Computed values

[LAK ΔSCF on r2SCAN geometries] amorphous InGaZnO4 generated with a cooling rate of 270 K/ps, Zn atom (neighbours O at 1.93, 1.97, 1.98 and 2.04 Å; nearest metal Ga at 2.88 Å), quenched, defect-free, sample ID 5 (remark: not checked against measurements; a learned potential made the glass): Zn 2p XPS binding energy shift vs. the mean over Zn atoms in the defect-free film = 0.57 eV